Calculated properties

- Ni4PtPdB2 in Amm2, orthorhombic: hybrid DFT (HSE06) (remark: doubtful: it relaxed to a cell whose proportions differ from the given one's by over 8%) density of states N(E) averaged over approximately E_F ± 0.4 eV 0.337 states/eV per atom, mixing energy relative to PtNi2B and PdNi2B in the Cmcm structure -2.042 meV per atom
- CdCuAgSiS4 in I-4, tetragonal: HSEsol computed largest gap near E_F 2.025 eV, computed energy gap between occupied and unoccupied states 2.025 eV
- PtRu3 in P63/mmc, hexagonal: DFT (r2SCAN) density of states N(E) averaged over approximately E_F ± 0.4 eV 1.083 states/eV per atom
- ScYSe2(11-20) surface in R3m, rhombohedral, 7.6 Å film: DFT-PBEsol work function Φ 3.23 eV